Calculated properties

* NH₄Fe(SO₄)₂ (space group R3): r2SCAN+U+rVV10 energy of formation -1.30 eV per atom
* PdNb₃S₆ (space group R-3): DFT (r2SCAN) energy of formation -1.05 eV per atom
* Ta14Pt (space group P42/mnm): DFT (r2SCAN) energy of formation -0.13 eV per atom
* K₂NaErCl₆ (space group P2₁/c): r2SCAN+rVV10 energy of formation -2.48 eV per atom
* K2TiPo3 (space group C2/c): r2SCAN+rVV10 energy of formation -0.82 eV per atom
* La₂Pt₂Te (space group I4/mmm): r2SCAN+rVV10 energy of formation -1.31 eV per atom
* Cu₆Ag (space group Immm): DFT (r2SCAN) energy of formation 0.06 eV per atom
* BaLaGe (space group Cmcm): DFT (r2SCAN) energy of formation -0.63 eV per atom
* Ba2AlBiAs (space group P21/m): r2SCAN+rVV10 energy of formation -0.96 eV per atom
* pyrochlore Lu₂Mn₂O₇: r2SCAN+U energy of formation -2.89 eV per atom
* Ra₃MnO₅ (space group I4/mcm): r2SCAN+U energy of formation -2.51 eV per atom
* Li₄CrO₄ (space group Cmcm): r2SCAN+U energy of formation -2.16 eV per atom
* Zn₂InRuO₆ (space group C2/c): DFT (r2SCAN) energy of formation -1.47 eV per atom
* Zn₇Al (space group Fm-3m): DFT (r2SCAN) energy of formation 0.04 eV per atom
* CeGdGa₂I₂ (space group P3m1): r2SCAN+rVV10 energy of formation -1.20 eV per atom
* Th₃Ga₂ (space group P4/mbm): DFT (r2SCAN) energy of formation -0.46 eV per atom
* SrPd2InSn (space group P4/nmm): DFT (r2SCAN) energy of formation -0.73 eV per atom
* RbK2PdF5 (space group P4/mbm): DFT (r2SCAN) energy of formation -2.50 eV per atom
* SrHg(SeO3)2 (space group R-3): DFT (r2SCAN) energy of formation -1.30 eV per atom
* Rb2KNaI4 (space group P2/m): r2SCAN+rVV10 energy of formation -1.63 eV per atom
* Co2NiZnN (space group P4/mmm): DFT (r2SCAN) energy of formation -0.09 eV per atom
* ZrCo4Al (space group F-43m): DFT (r2SCAN) energy of formation -0.26 eV per atom
* KIn₂PuBr₆ (space group R3): r2SCAN+U energy of formation -1.49 eV per atom
* Ag₂Se₂O₇ (space group P2₁/c): DFT (r2SCAN) energy of formation -0.48 eV per atom
* Cs₂AgPuCl₆ (space group Fm-3m): r2SCAN+U energy of formation -2.07 eV per atom
* Zr5ZnGe3 (space group P63/mcm): DFT (r2SCAN) energy of formation -0.76 eV per atom
* CuAuSi (space group Fmmm): DFT (r2SCAN) energy of formation -0.01 eV per atom
* ScZn2Al (space group P4/mmm): DFT (r2SCAN) energy of formation -0.35 eV per atom
* ScTaVO6 (space group P42nm): r2SCAN+U energy of formation -3.16 eV per atom
* K₇O₂IBr₂ (space group I4/mmm): r2SCAN+rVV10 energy of formation -1.56 eV per atom
* RaCoPoO₆ (space group C2): r2SCAN+U energy of formation -1.42 eV per atom
* La2PbTe (space group P4/mmm): r2SCAN+rVV10 energy of formation -1.38 eV per atom